Simulation summary

WC in #187, isolated [0001] wire in vacuum, 0.43 nm in diameter,, 4 atoms/cell, cell formula W₂C₂, 300 K, I ∥ wire axis
functional: r2SCAN meta-GGA
remark: not checked against measurements; partly reconstructed from the ideal cut; a lower magnetic state may have been missed; magnetic here, unlike the bulk, perhaps spuriously; another spin state competes
ballistic conductance: 1.87 G₀
area-specific ballistic conductance G_bal/A: 0.981 ×10¹⁵ S/m²
specific ballistic conductance (G/A) divided by its bulk value: 4.43
electrical conductivity normalized to the bulk value for the same constant relaxation time: 4.86
percentage of ballistic conductance carried by majority-spin electrons: 53 %

amorphous In-Zn-O with In:Zn = 5:1, O atom (bonded to 4 In at 2.11 to 2.46 Å), quenched structure 4, no defects
functional: HSE06 on r²SCAN geometries
remark: such values missed their lab check; a learned potential made the glass
¹⁷O quadrupolar coupling constant C_Q: 3.52 MHz

amorphous In-Ga-Zn oxide (In:Ga:Zn = 5:1:3), O atom (bonded to 4 In; 2.78 Å from the defect) (the lower in shift of 2 such) at an O vacancy (charge 0; the missing O was bonded to 4 In; nearest metals In at 1.8 Å, In at 1.9 Å, In at 1.9 Å, In at 3.6 Å and In at 3.7 Å)
functional: r2SCAN meta-GGA
remark: not checked against measurements; a learned potential made the glass; with the core hole its sign may differ
initial-state oxygen 1s core-electron binding energy minus its mean value in the film without defects: 0.04 eV
ΔEB(O 1s, initial state) with respect to the same site in the defect-free cell: 0.13 eV

gaseous BCpMe2, name: (cyclopentadienyl)dimethylborane
functional: ωB97X-D3(BJ)
shortest central atom–ligand distance d(B–C): 1.570 Å
longest centre–ligand distance r_max(B–C): 3.303 Å
C–B–C interatomic angle: 121 degrees
smallest angle at B between C and a Cp ring centroid: 97 degrees
greatest angle between the B–C and B–Cp vectors: 140 degrees

otherwise hydrogen-terminated Si(110) surface, reaction GeCl3* + H* → GeCl2* + HCl(g) (elimination from an adsorbed fragment; the group's Cl leaves with the other site's H, and its Ge atom bonds to that site) at two bonded surface atoms (Ge-GeCl3 and Ge-H), cell area 1.25 nm²
functional: transition-state theory on HSE06-D3(BJ)//r²SCAN+rVV10
remark: not checked against measurements; the saddle may be that of another motion
common logarithm of the barrier-crossing rate coefficient in s⁻¹ at 400 °C: -0.2
common logarithm of the barrier-crossing rate coefficient in s⁻¹ at 600 °C: 3.2
common logarithm of the barrier-crossing rate coefficient in s⁻¹ at 800 °C: 5.3
common logarithm of the barrier-crossing rate coefficient in s⁻¹ at 1000 °C: 6.8

amorphous Zr2Al2O7, reaction Al-O + H2 → Al-H + H-O of one molecule with one Al-O bond, at one 1.73 Å bond picked as typical, with the attacked Al bonded to 4 O, and the leaving O to 2 Al and 1 Zr at angles of 117° and 130° to the bond
functional: r²SCAN+rVV10
remark: this method missed its lab check on reaction energies; a learned potential made the glass; the search is unsure in glasses with a metal; the attacked bond doesn't fully break
energy of the product minus that of the free molecule plus the empty glass: 1.18 eV

surface reaction CH₃OH_ads → CH₂OH_ads + H_ads on Mo(110) with 1.7 × 10¹⁴ cm⁻² of preadsorbed C₆H₆, supercell area of 1.75 nm²
functional: harmonic transition-state theory on optB88-vdW//rev-vdW-DF2
remark: the same calculation in rev-vdW-DF2 missed its lab check on clean surfaces' barriers
log10 of the forward rate coefficient in s⁻¹ at 200 °C: 5.7
log10 of the forward rate coefficient in s⁻¹ at 300 °C: 6.8
log10 of the forward rate coefficient in s⁻¹ at 400 °C: 7.6
300 °C reverse rate constant per site at unit coverages, log10(k/s⁻¹): 1.9

splitting of adsorbed Si₂Cl₆ into adsorbed SiCl₂SiCl₃ and one chlorine adatom on Si-terminated NbSi₂(101̄2) with silicon predeposited at an areal density of 13.7 atoms/nm², supercell area of 1.53 nm²
functional: harmonic transition-state theory on RPBE//rev-vdW-DF2
remark: the layer has a lower arrangement that the search missed; may be too fast, as any rise to the separated fragments isn't counted; the reactant is unbound in this method, so this means little
log10 of the forward rate coefficient in s⁻¹ at 200 °C: 6.4
log10 of the forward rate coefficient in s⁻¹ at 300 °C: 7.4
log10 of the forward rate coefficient in s⁻¹ at 400 °C: 8.1